[r2SCAN] amorphous InGaZnO₄ cooled from the melt at 3 K/ps, O atom (bonded to 2 Ga and 1 Zn; 3.98 Å from the defect) at interstitial H (charge -1; as H on metal; nearest metals Ga at 1.7 Å, Zn at 1.9 Å, Ga at 2.4 Å, Ga at 2.6 Å and Ga at 3.2 Å) (remark: such values missed their lab check; a learned potential made the glass; usually not the lowest form at this charge): ¹⁷O NMR quadrupolar coupling parameter C_Q = 4.79 MHz, quadrupolar asymmetry parameter ηQ = 0.10